First-principles data

Task: estimate the GGA-PBEsol result for an Ir-for-Rh substitution in RhCo2Ni3Al6 [#99] (1 in 4) (remark: doubtful).
Answer: net spin magnetic moment per cell 1.171 Bohr magnetons